* ordered CuIn<sub>0.5</sub>Ga<sub>0.5</sub>Te<sub>2</sub> (I-42m, No. 121): HSEsol volume 28 Å³/atom
* LaSiAsO6 (P312): r2SCAN volume 12 Å³/atom